amorphous ternary oxide containing indium and gallium in a mole ratio of 1 to 2, O atom (bonded to 2 In and 1 Ga; 2.93 Å from the defect) at an O vacancy with two H 3.5 and 4.1 Å away (charge 0; as two H on metals; the missing O was bonded to 1 In and 2 Ga; the metals nearest to the vacant site are Ga at 2.0 Å, In at 2.0 Å, Ga at 2.3 Å, In at 3.0 Å and In at 3.5 Å) by LAK on r2SCAN geometries (remark: such values missed their lab check; a learned potential made the glass) -> oxygen-17 quadrupolar coupling C_Q 5.96 MHz
a-InGaZnO (In:Ga:Zn = 1:1:2), O atom (bonded to 1 In and 3 Zn; 2.96 Å from the defect) at an O vacancy (charge +2; the missing O was bonded to 2 In and 1 Ga; nearest metals In at 2.3 Å, In at 2.3 Å, Ga at 3.2 Å, Ga at 3.3 Å and Ga at 3.3 Å) by HSE06 on r2SCAN geometries (remark: such values missed their lab check; a learned potential made the glass; includes a lasting rearrangement of the glass) -> oxygen-17 quadrupolar coupling C_Q -3.56 MHz
amorphous In-Ga-Zn oxide (In:Ga:Zn = 2:1:3), O atom (bonded to 2 In and 1 Ga; 2.47 Å from the defect) at an O vacancy holding two H (charge 0; as two H on metals; the missing O was bonded to 3 In and 1 Zn; nearest metals In at 2.0 Å, Zn at 2.3 Å, In at 2.5 Å, In at 2.5 Å and Zn at 2.6 Å) by HSE06 on r2SCAN geometries (remark: such values missed their lab check; a learned potential made the glass) -> oxygen-17 quadrupolar coupling C_Q 4.86 MHz
amorphous ternary oxide containing indium and zinc in a mole ratio of 1 to 2, O atom (bonded to 1 In and 3 Zn; 3.23 Å from the defect) at interstitial H (charge +1; as a hydroxyl; nearest metals Zn at 2.5 Å, Zn at 2.6 Å, Zn at 2.6 Å, Zn at 2.7 Å and Zn at 2.9 Å) by HSE06 on r2SCAN geometries (remark: such values missed their lab check; a learned potential made the glass) -> oxygen-17 quadrupolar coupling C_Q -2.58 MHz
a-InGaZnO (In:Ga:Zn = 1:3:6), O atom (bonded to 1 Ga and 2 Zn; to 1 Ga and 3 Zn without the defect; 3.93 Å from the defect) at an O vacancy with one H 2.3 Å away (charge -1; as H on metal; the missing O was bonded to 1 Ga and 3 Zn; the metals nearest to the vacant site are Ga at 1.5 Å, Zn at 1.7 Å, Zn at 1.7 Å, Zn at 2.6 Å and In at 3.4 Å) by LAK on r2SCAN geometries (remark: such values missed their lab check; a learned potential made the glass; metals trap two of the electrons, and in HSE06 such forms are almost never as stable as charge +1) -> oxygen-17 quadrupolar coupling C_Q 3.79 MHz
amorphous In-Ga-Zn oxide (In:Ga:Zn = 2:1:2), O atom (bonded to 2 In and 1 Zn; 2.77 Å from the defect) at interstitial H (charge -1; as H on metal; nearest metals Zn at 1.6 Å, Ga at 1.8 Å, In at 2.8 Å, In at 3.1 Å and In at 3.3 Å) by HSE06 on r2SCAN geometries (remark: such values missed their lab check; a learned potential made the glass; usually not the lowest form at this charge) -> oxygen-17 quadrupolar coupling C_Q 5.24 MHz
amorphous In-Zn oxide (In:Zn = 1:3), O atom (bonded to 1 In and 3 Zn; 3.32 Å from the defect) at an O vacancy with one H 3.4 Å away (charge -1; as H on metal; the missing O was bonded to 3 In and 1 Zn; the metals nearest to the vacant site are In at 1.7 Å, Zn at 2.0 Å, Zn at 2.2 Å, Zn at 2.7 Å and Zn at 3.0 Å) by HSE06 on r2SCAN geometries (remark: such values missed their lab check; a learned potential made the glass; it may ionize in a larger cell; metals trap two of the electrons, and in HSE06 such forms are almost never as stable as charge +1) -> oxygen-17 quadrupolar coupling C_Q 3.33 MHz
amorphous InGaZnO4 (cooled at 270 K/ps), O atom (bonded to 2 Ga and 1 Zn; 3.03 Å from the defect) at interstitial H (charge -1; as a hydroxyl; nearest metals Zn at 2.3 Å, Zn at 2.4 Å, In at 3.0 Å, Ga at 3.0 Å and In at 3.0 Å) by HSE06 on r2SCAN geometries (remark: such values missed their lab check; a learned potential made the glass; metals trap two of the electrons, and in HSE06 such forms are almost never as stable as charge +1) -> oxygen-17 quadrupolar coupling C_Q 4.95 MHz